Calculated properties

orthorhombic B2Co2FeSc [Cmmm] by DFT-PBE => magnetic moment 0.20 μB/atom